| compound | space group | system | theory | result |
|---|---|---|---|---|
| Co2TiGe | Fm-3m | (100) surface, ending in TiGe over 2 Co and, on the other side, ending in 2 Co over TiGe | r²SCAN | average surface formation energy 2.55 J m⁻²; mean surface stress (f_xx + f_yy)/2 (tension positive) 3.6 N/m |
| orthorhombic Ti3MgN4 | Cmmm, orthorhombic | (010) surface plane, outermost layer MgTiN2, subsurface Ti2N2 and, on the other side, outermost layer Ti2N2, subsurface MgTiN2 | r²SCAN | average surface formation energy 1.37 J m⁻²; mean surface stress (f_xx + f_yy)/2 (tension positive) 3.6 N/m |
| orthorhombic Cu3Ni | Pmmm, orthorhombic | (001) surface plane, outermost layer Cu, subsurface Ni and, on the other side, outermost layer Cu, subsurface Cu and Ni | r²SCAN | average surface formation energy 1.93 J m⁻²; mean surface stress (f_xx + f_yy)/2 (tension positive) 1.5 N/m |
| Y6Pt13Al4 | Im-3m | (110) surface, ending in 2 Al over Pt and, on the other side, ending in Pt over 4 Pt | r²SCAN | average surface formation energy 1.73 J m⁻²; mean surface stress (f_xx + f_yy)/2 (tension positive) 1.1 N/m |
| cubic Tl3Sm | Pm-3m, cubic | (100) surface plane, outermost layer 2 Tl, subsurface SmTl and, on the other side, outermost layer SmTl, subsurface 2 Tl | r²SCAN | average surface formation energy 0.73 J m⁻²; mean surface stress (f_xx + f_yy)/2 (tension positive) 1.5 N/m |
| rhombohedral MgAgF3 | R-3c, rhombohedral | (01-12) surface plane, outermost layer F, subsurface Mg and, on the other side, outermost layer AgF, subsurface F | r²SCAN | average surface formation energy 0.64 J m⁻²; filled surface-state position with respect to the VB maximum 0.21 eV; mean surface stress (f_xx + f_yy)/2 (tension positive) 1.1 N/m |
| hexagonal Co12Sc2P7 | P-6, hexagonal | (11-20) surface plane, outermost layer CoP, subsurface P and, on the other side, outermost layer Co, subsurface Sc2P, Co and P | r²SCAN | average surface formation energy 2.32 J m⁻²; mean surface stress (f_xx + f_yy)/2 (tension positive) 0.9 N/m |
| rhombohedral Ni5Ba6O15 | R32, rhombohedral | (11-20) surface plane, outermost layer 2 Ba, subsurface BaO2 and, on the other side, outermost layer 3 Ba, subsurface 3 O | r2SCAN+U | average surface formation energy 0.81 J m⁻²; filled surface-state position with respect to the VB maximum 0.46 eV; mean surface stress (f_xx + f_yy)/2 (tension positive) 1.7 N/m |